First-principles data

## SSeSn, two-dimensional (2D) nanosheet
rSCAN results
remark: doubtful
valence band maximum below the vacuum level: 6.66 eV

## PdO2 [P42/mnm], at 4 GPa
PW91 results
atomic volume: 10.9 Å³ per atom